First-principles data

Task: estimate the HSE06 result for KCuThSe3 (Cmcm).
Answer: calculated minimum direct band gap 2.56 eV

Q: What does HSE06 give for kesterite Ag2CdSnSe4?
A: The calculated minimum direct band gap is 0.88 eV.

Task: estimate the HSE06 result for GaSiTe (R-3m).
Answer: calculated minimum direct band gap 1.64 eV

Task: estimate the HSE06 result for thallium(I) dihydrogen phosphate (P1).
Answer: calculated minimum direct band gap 5.72 eV

Q: What does HSE06 give for Cs2BiSbSe4 (P21)?
A: The calculated minimum direct band gap is 1.97 eV.

Q: What does HSE06 give for RbKPd (F-43m)?
A: The calculated minimum direct band gap is 1.11 eV.

Task: estimate the r²SCAN result for CoVO3 (Pnma).
Answer: calculated minimum direct band gap 0.94 eV

Task: estimate the HSE06 result for TbBi2O4I (P4/mmm) (remark: 4f levels left out).
Answer: calculated minimum direct band gap 2.75 eV

Q: What does r²SCAN+rVV10 give for Na3Ag2Te2I (R-3m)?
A: The calculated minimum direct band gap is 1.01 eV.

Task: estimate the r²SCANh result for BaInO2Cl (P-6m2).
Answer: calculated minimum direct band gap 3.63 eV, density ρ 4.61 g/cc and energy relative to competing phases 517 meV per atom

Task: estimate the HSE06 result for CsBa2Br5 (I4/mcm).
Answer: calculated minimum direct band gap 5.47 eV

Task: estimate the HSEsol result for KAgS2 (P4/mbm).
Answer: calculated minimum direct band gap 1.95 eV, density ρ 3.63 g/cc and energy relative to competing phases 165 meV per atom